DFT results

Compound & System & Theory & Remark & IR intensity gain per cell, expressed as a single line of equal peak height [km/mol] \\
\hline
α-cristobalite SiO$_{2}$(101) with a single-silanol density of 4.9 nm⁻² & gain peak (mostly the symmetric C-H stretch of CH3 bonded to In) in the infrared difference spectrum (after less before, reacting groups only, field normal to the surface, 20 cm-1 line width) of the step Hf-O-H* + InMe3 → Hf-O-InMe2* + CH4 (earlier: HfCl4 binds at O-H and loses Cl as HCl, then H2O replaces the grafted group's Cl with OH, releasing HCl (three times)), supercell cross-section 1.6 nm² & r²SCAN+rVV10 & not checked against measurements; the product may have lower forms & 10 \\